PBEsol-1/2 gives tetragonal InSc<sub>2</sub>Ba<sub>3</sub>LiAs<sub>2</sub>O<sub>5</sub> (I-4m2, #119) a difference between the minimum direct gap and the fundamental gap in PBEsol-1/2 of 0.00 eV.